1. amorphous HfO2 with 6.7 OH per nm², tetrakis(dimethylamido)hafnium adsorbed on a full inhibitor layer of p-toluidine (bound by toluidine + OH* → C7H8N* + H2O; 4.2 per nm²), 1.19 nm² cell: transition-state theory on optB88-vdW//r²SCAN+rVV10 (remark: not checked against measurements; one patch of a glass that a learned potential made; with estimated vibrations) log10 of the first-order rate constant for molecular desorption in s⁻¹ at 150 °C 9.5, log10 of the first-order rate constant for molecular desorption in s⁻¹ at 250 °C 11.4, log10 of the first-order rate constant for molecular desorption in s⁻¹ at 350 °C 12.6
2. clean TiN(100), WOCl4 adsorbed on a full inhibitor layer of aniline (bound by aniline → C6H6N* + ½ H2; 4.5 per nm²), less one molecule per cell,, 1.78 nm² cell, gas at 10 Pa: transition-state theory on optB88-vdW//r²SCAN+rVV10 (remark: not checked against measurements; with estimated vibrations) log10(equilibrium coverage) of the molecularly adsorbed species at 400 °C, as a fraction of sites and with reactions neglected 0.0